Cu6NbY2 (No. 191) / r2SCAN+D3(BJ)-ATM+SOC / atomic volume: 15.7 Å³/atom
VNO2F6 (No. 65), external pressure of 2 GPa / PET-OMAD-S+D3(BJ) (machine-learned potential) / atomic volume: 11.5 Å³/atom
NbCr5 (Cmmm) / PET-OMat-S (machine-learned potential) / atomic volume: 12.7 Å³/atom
IrZnH6 (No. 148) / r2SCAN meta-GGA / atomic volume: 7.6 Å³/atom